Simulation summary

| Compound | Symmetry | Theory | Remark | Mixing energy relative to Ag₄TeSe₅ and Ag₄TeS₅ in the I4/m structure [meV per atom] |
|---|---|---|---|---|
| Ag₄TeSeS₄ | Cm | WC | doubtful: it includes the strain energy of another functional's geometry | 5.043 |